Simulation summary

tetragonal Ta$_2$ZrHfSi$_2$(100) slab [No. 107], 7.6 Å slab by GGA-PBEsol -> work function 4.20 eV
monoclinic Pt$_7$Nb [No. 12], neutral antisite niobium on the platinum sublattice (next to 3 Nb and 9 Pt), 32-atom supercell, Pt-rich conditions by OFR2 (remark: doubtful: it includes the strain energy of another functional's geometry) -> formation energy 2.23 eV
Sn$_2$InPd$_2$Au, (10$\bar{1}$0)-cut slab, around 12 Å in thickness, indices relative to the ordered structure's axes by GGA-PBEsol -> density of states within about 0.2 eV of the Fermi level 0.379 states/eV per atom
Fr2MoOCl5 [I4mm], neutral O vacancy, 36-atom cell, from the pure elements by r2SCAN+rVV10 -> formation energy 3.35 eV
orthorhombic Zn$_3$AgRh$_2$(010) slab [No. 65], 19.0 Å slab by GGA-PBEsol -> work function 4.85 eV
rhombohedral TiRb$_2$KCl$_6$ [No. 148] by r²SCAN -> formation energy -2.16 eV/atom
orthorhombic ZrTiPb$_2$O$_6$ [No. 25] by SevenNet-0 (machine-learned potential) -> volume 14.5 Å³/atom
tetragonal AuCuCs$_2$Br$_6$(100) slab [No. 139], 7.5 Å slab by HSE -> electron affinity 4.76 eV
cubic AuLaCaGe [No. 216] by GGA-PBEsol -> density of states within about 0.4 eV of the Fermi level 0.330 states/eV per atom
rhombohedral Hg$_3$CdMgS$_5$ [No. 160], bromine on the sulfur site (next to 1 Cd and 3 Hg), 1 in every 20 substituted by GGA-PBEsol -> theoretical gap between filled and empty levels 0.000 eV
tetragonal YAsTe [No. 129], neutral antisite arsenic on the tellurium sublattice, 48-atom simulation cell by r²SCAN (remark: doubtful: the result may have an error that comes from the set-up or the analysis) -> mean outward shift of the defect site's first shell of neighbours -0.069 Å
monoclinic Ba$_5$Sb$_4$ [No. 14], lead on the antimony site (7-fold site), 1 in every 16 substituted by r²SCAN -> substitution energy 1.92 eV
rhombohedral Ga$_2$CaAs$_2$O$_7$ [No. 155], sulfur on the oxygen site (2-fold site), with 14.3% sulfur by HSE -> theoretical widest gap near the Fermi level 3.996 eV, theoretical gap between filled and empty levels 3.996 eV
monoclinic CdMgS$_2$ [No. 8] by vdW-DF-cx -> hole mass (harmonic mean over directions) 0.548 m_e
Hf2Nb2WC5 [R3m], neutral O interstitial, 40-atom cell, from the pure elements by GGA-PBEsol -> formation energy 2.04 eV
triclinic TiZnO$_3$(110) slab [No. 2], 11.7 Å slab by TM -> theoretical band gap 3.10 eV [measured: bulk TiZnO3 (R-3): band gap 3.1 eV]